DFT results

We ran DFT (PBEsol) on ordered Mo0.5W0.5MnCo2P2 in No. 6 and found that its avg. distance from W to its 13 NNs is 2.651 Å and its avg. distance from Mo to its 13 NNs is 2.652 Å.